We ran DFT (r2SCAN) on Mn at the bcc Mo Σ11 (113)[11̄0] symmetric tilt boundary (solute at the Mo site with the most free volume, 1 atom per 0.99 nm²) (remark: this method missed its lab check) and found that its solute segregation energy, referenced to a substitutional site in bulk Mo (negative values favour segregation) is -0.48 eV.